| Formula | Symmetry | Theory | Remark | Formation energy per atom [eV per atom] | experiment |
|---|---|---|---|---|---|
| PdNiSi2 | Pmn21 | optB88-vdW | - | -0.38 | - |
| WSiC2 | P3m1 | DFT-PBEsol | - | 0.20 | - |
| Fe3Co2Ni | P4/mmm | SevenNet-l3i5 (machine-learned potential) | - | -0.12 | - |
| Zr$_3$TiO$_8$ | P4/mmm | DFT (LDA) | - | -3.61 | - |
| Ho$_4$CoCd | F-43m | DFT-PBE | - | -0.26 | - |
| Ba$_2$BiTaO$_6$ | P4/mmm | DFT-PBE | - | -2.37 | - |
| Pb$_3$Hg$_2$Se$_5$ | C2/m | WC | doubtful: it includes the strain energy of another functional's geometry | -0.35 | - |
| CdIn$_4$As$_4$O | R3m | DFT-PBE | - | -0.33 | - |
| Ca$_2$HfSnO$_6$ | Amm2 | LAK | doubtful: it includes the strain energy of another functional's geometry | -3.05 | - |
| PdPtBiI | P3m1 | DFT-PBE | - | -0.14 | - |
| Ru$_2$Co$_3$Si$_{10}$ | I4/mmm | PET-OMat-S (machine-learned potential) | - | -0.38 | - |
| MgZnSn$_2$O$_6$ | R3 | r²SCAN+rVV10 | - | -2.09 | - |
| K3NaTe2O6 | P-3 | DFT-PBEsol | - | -1.54 | - |
| Mn$_2$CrVO$_6$ | P2$_1$/m | PBE+U | - | -2.19 | - |
| CrMnP2 | P-3m1 | AM05 | doubtful: it includes the strain energy of another functional's geometry | -0.56 | - |
| RuCu3 | C2/m | DFT-PBEsol | - | 0.20 | - |
| LuPdZnAl | F-43m | DFT-PBE | - | -0.62 | - |
| HgZnS2 | P3m1 | PET-OMat-S+D3(BJ) (machine-learned potential) | - | -0.50 | - |
| AgCrS$_2$O$_8$ | C2/m | PBE+U | - | -1.79 | - |
| Ti$_2$CN | P4/mmm | DFT-PBE | - | -1.34 | - |
| GeSiCSn | P-4m2 | DFT (LDA) | - | 0.54 | - |
| LuAlNb$_2$O$_8$ | Cm | DFT (r2SCAN) | - | -3.20 | - |
| greenockite (cadmium(II) sulfide) | - | PET-OMAD-S (machine-learned potential) | - | -0.63 | formation enthalpy -34.5 kcal/mol (α, wurtzite, 298 K) |
| CuAlSiSe$_4$ | Ama2 | PET-OMAD-S (machine-learned potential) | - | -0.39 | - |